Computed values

- hexagonal NiPPd (P6̄2m, No. 189): r2SCAN lowest plasmon frequency 18.81 eV, hyperbolic spectral bandwidth Δ(ħω) 0.00 eV
- tetragonal Al₅FeIr₄ (P4/mmm, No. 123): r2SCAN lowest plasmon frequency 23.54 eV, hyperbolic spectral bandwidth Δ(ħω) 0.00 eV
- orthorhombic Ag₃Sn (Imm2, No. 44): r2SCAN lowest plasmon frequency 9.83 eV
- monoclinic GaIrZr₂ (P2₁/m, No. 11): r2SCAN lowest plasmon frequency 15.70 eV, hyperbolic spectral bandwidth Δ(ħω) 0.00 eV
- TbNi4P2 (P42/mnm): r2SCAN lowest plasmon frequency 18.52 eV
- cubic GaLi₂Pt (F4̄3m, No. 216): r2SCAN lowest plasmon frequency 12.68 eV
- hexagonal PPtY (P6̄m2, No. 187): r2SCAN lowest plasmon frequency 15.87 eV, hyperbolic spectral bandwidth Δ(ħω) 0.00 eV
- cubic Pd₆PtZn (Fm3̄m, No. 225): r2SCAN lowest plasmon frequency 23.08 eV
- tetragonal Ca₂Mg (I4/mmm, No. 139): r2SCAN lowest plasmon frequency 4.60 eV, energy width of the transparent range above the plasmon 0.00 eV
- tetragonal CuHf₄P (P4/mcc, No. 124): r2SCAN lowest plasmon frequency 17.11 eV, hyperbolic spectral bandwidth Δ(ħω) 0.00 eV
- hexagonal Ni₂SbZr (P6₃/mmc, No. 194): r2SCAN lowest plasmon frequency 15.42 eV, hyperbolic spectral bandwidth Δ(ħω) 0.02 eV
- cubic Al₂Co (Fd3̄m, No. 227): r2SCAN lowest plasmon frequency 18.28 eV